Compound	Symmetry	System	Method	Remark	Result
TaSiC2	R3m	-	MACE-MPA-0 (machine-learned potential)	without LO-TO splitting	highest zone-center phonon 645 cm-1
ScLuO3	P3m1, trigonal	-	GW (G₀W₀@PBE)	doubtful	calculated band gap 4.55 eV
LuInGa2O6	P-3m1	-	GGA-PBE	-	electron effective mass 0.29 m_e
hafnium titanate (HfTiO4)	P21/m, monoclinic	-	GGA-PBEsol	-	volume 18.4 Å³/atom
Sr2MgWS6	I4/m	-	GGA-PBEsol	-	calculated band gap 0.00 eV
TaNbCo3Ga	P-6m2, hexagonal	-	PET-OMat-S (machine-learned potential)	-	formation energy -0.28 eV/atom
Ge7Si	P3m1	-	PET-OMAD-S (machine-learned potential)	-	volume 22.4 Å³/atom
Li5HfP3	C2/c, monoclinic	-	GGA-PBE	-	mean distance from the Hf site to its 4 nearest neighbours 2.504 Å
Sc2CuGa8	P4/mmm, tetragonal	-	GGA-PBE	-	volume 17.4 Å³/atom
ZrNbN2	P-6m2, hexagonal	+4.5% uniaxial strain along [11-20], other dimensions held	PET-OMat-S (machine-learned potential)	without LO-TO splitting	highest zone-center phonon 604 cm-1
MgPbSSe	R3m, rhombohedral	-	AM05	-	electron effective mass 0.28 m_e
Sn3SiO8	Cmmm	-	GGA-PBE	-	calculated smallest direct gap 0.958 eV